DFT results

Q: What does N12-SX give for BaHgAsF (P4/nmm) (3 GPa)?
A: The cell volume per atom is 22.1 A^3/atom.

Task: estimate the DFT-r2SCAN result for FeGe2 (I4/mcm) (+2% uniaxial strain along [100]).
Answer: cell volume per atom 14.6 A^3/atom

Task: estimate the r²SCAN+D3(BJ) result for Pd3Ta2S8 (P-3m1).
Answer: cell volume per atom 24.0 A^3/atom

Task: estimate the DFT-PBEsol result for Ti6GaN (R-3).
Answer: cell volume per atom 14.8 A^3/atom

Q: What does HISS+SOC give for Ca2Pt2In (Immm)?
A: The cell volume per atom is 22.6 A^3/atom.

Q: What does PET-OMat-S (machine-learned potential) give for Ta4Cu (I4/m)?
A: The cell volume per atom is 17.2 A^3/atom.

Q: What does MS1 give for Ba3FeSn2O9 (P-3m1) (5 GPa)?
A: The cell volume per atom is 13.3 A^3/atom.

Q: What does MS-PBEl give for K5CoSeO2 (P4/mmm)?
A: The cell volume per atom is 29.0 A^3/atom.

Task: estimate the PET-OMat-S (machine-learned potential) result for Ir3Ni2 (R-3m).
Answer: cell volume per atom 13.2 A^3/atom

Task: estimate the DFT-r2SCAN result for CuInGeS4 (I-4).
Answer: cell volume per atom 22.4 A^3/atom

Task: estimate the PET-OMat-S (machine-learned potential) result for TiMoCr2N4 (Pmm2) (4.5 GPa).
Answer: cell volume per atom 9.2 A^3/atom

Q: What does DFT-HSE06 give for CuAgAl2S3Te (Cm)?
A: The cell volume per atom is 21.9 A^3/atom.